{"formula": "Si2SbAs", "sg": "R3m", "xc": "HSE", "calculated band gap [eV]": 0.99}
{"formula": "triclinic LiMn2P2O8", "sg": "P1, No. 1", "xc": "r²SCAN", "remark": "the magnetic order is undecided", "net spin moment [Bohr magnetons per atom]": 0.69}